Calculated properties

r2SCAN+rVV10 gives Y2PdSb2 [P63mc] a CIE L* of 73, an a* of 1, a CIELAB yellow-blue coordinate b* of 4 and a CIELAB chroma C* of 4.

DFT (r2SCAN) predicts that Y6FeAl2 [P-62m] has a CIE L* of 71, an a* of 8, a CIELAB yellow-blue coordinate b* of -5 and a CIELAB chroma C* of 9.

DFT (r2SCAN) predicts that Hf2Pd4ZnAl [P-3m1] has a ρλ along the worst axis of 14.9 ×10⁻¹⁶ Ω m².

DFT (r2SCAN) predicts that SrMn2S4 [Fdd2] has a Mn 3d PDOS per atom integrated over occupied states of 5.3, a barycentre of the filled part of the Mn 3d band referenced to the valence band edge Ev of -2.94 eV, a S 3p PDOS per atom integrated over occupied states of 5.0 and a barycentre of the filled part of the S 3p band referenced to the valence band edge Ev of -2.57 eV.